First-principles data

We ran r²SCAN+rVV10 on Ba$_{3}$ZnGa (Cmcm) and found that its d$_{interlayer}$ (bulk) is 11.53 Å and its shortest interlayer contact is 4.72 Å.
We ran r²SCAN+rVV10 on a random alloy of Ag0.375Cu0.625InSe2 (I-42d) and found that its alloy mixing energy E$_{mix}$ is 4.9 meV per atom, its Ω (regular solution model) is 0.083 eV per shared site, its volumetric mass density is 5.77 g/cm3 and its relative volume of mixing ΔV$_{mix}$/V$_{Vegard}$ is -0.2 %.
We ran DFT (r2SCAN) on the CuAlSeS (011) surface (I2$_{1}$2$_{1}$2$_{1}$) (top layer Se, then Al, from the bulk band edges) and found that its VBM depth below vacuum is 5.4 eV.
When a $\mathrm{Si_{i}}$ center in CuSi$_{2}$P$_{3}$ (Cc) (defect formation energy minimized over growth conditions) is calculated with r²SCAN with HSE06 band edges (remark: further charges may be stable), the formation energy at the VBM for charge state +2 is 2.63 eV, the formation energy at the VBM for charge state +1 is 3.32 eV and the formation energy at the VBM for charge state 0 is 4.09 eV.
When a $\mathrm{Al_{Ge}}$ center in ordered Sn$_{0.75}$Ge$_{0.25}$O$_{2}$ (Immm) is calculated with DD-RSH-CAM (remark: further charges may be stable), the zero-phonon line energy E$_{ZPL}$ for capture of an electron by the defect with charge 0 is 2.38 eV, the lattice relaxation energy for electron capture by the 0 charge state is 1.47 eV, the mean phonon energy E$_{ph}$ for capture of an electron by the 0 charge state is 54 meV, the S (Huang–Rhys, lower bound) for e⁻ capture at q = 0 is 27.5, the classical barrier for electron capture by multiphonon emission at a center of charge 0 is 0.14 eV and the vertical emission energy for radiative electron capture by the 0 state is 0.91 eV.
When a random alloy of YTi0.125Al0.875O3 (Pnma) is calculated with r²SCAN+U, the alloy mixing energy E$_{mix}$ is 9.4 meV per atom, the Ω (regular solution model) is 0.430 eV per shared site, the net spin moment m$_{s}$ is 0.03 μ_B/atom, the volumetric mass density is 5.33 g/cm3 and the relative volume of mixing ΔV$_{mix}$/V$_{Vegard}$ is 0.3 %.
When Ti$_{5}$TaC$_{5}$ (C2/m) is calculated with DFT (r2SCAN), the minimum Ti–C interatomic distance is 2.05 Å and the minimum Ta–C interatomic distance is 2.17 Å.
When a $\mathrm{V_{H}}$ center in RbHSO$_{4}$ (Pc) (at (0.0, 0.43, 0.3), Wyckoff 2a) is calculated with r²SCAN with HSE06 band edges (remark: further charges may be stable), the zero-phonon line energy E$_{ZPL}$ for capture of an electron by the defect with charge 0 is 4.32 eV, the lattice relaxation energy for electron capture by the 0 charge state is 1.59 eV, the mean phonon energy E$_{ph}$ for capture of an electron by the 0 charge state is 85 meV, the classical barrier for electron capture by multiphonon emission at a center of charge 0 is 1.17 eV, the vertical emission energy for radiative electron capture by the 0 state is 2.73 eV and the FWHM at room temperature of the luminescence from electron capture by a centre of charge 0 is 0.90 eV.
When the $\mathrm{Mg_{Hf}}$-$\mathrm{H_{i}}$ complex in ordered Hf$_{0.5}$Zr$_{0.5}$O$_{2}$ (Pc) (ordered alloy phase) is calculated with DFT (r2SCAN) (remark: the host may rearrange around Mg_Hf–H_i(+1)), the (+1/-1) transition level above the valence band is 0.22 eV.
When a $\mathrm{V_{Zn}}$ center in ordered Hg$_{0.5}$Zn$_{0.5}$Se (Pna2$_{1}$) is calculated with r²SCAN+rVV10 with HSE06 band edges, the (+2/0) transition level above the valence band is 0.17 eV, the (+2/0) transition level below the conduction band is 0.90 eV, the acceptor ionization energy (0/-1) is 0.45 eV, the (0/-1) acceptor level below the conduction band is 0.62 eV, the (-1/-2) double acceptor level above the valence band is 0.47 eV and the (-1/-2) double acceptor level below the conduction band is 0.60 eV.
We ran r²SCAN with HSE06 band edges on interstitial Ca in Ca2Ti3O8 (C2/m) (remark: further charges may be stable) and found that its luminescence band width at room temperature for capture of a hole by the defect with charge +1 is 0.63 eV.
When a random alloy of Sc3.75Mn1.25Ge3 (P63/mcm) is calculated with DFT (r2SCAN), the alloy mixing energy E$_{mix}$ is 30.8 meV per atom, the Ω (regular solution model) is 0.263 eV per shared site, the net spin moment m$_{s}$ is 0.57 μ_B/atom, the volumetric mass density is 4.94 g/cm3 and the relative volume of mixing ΔV$_{mix}$/V$_{Vegard}$ is 3.7 %.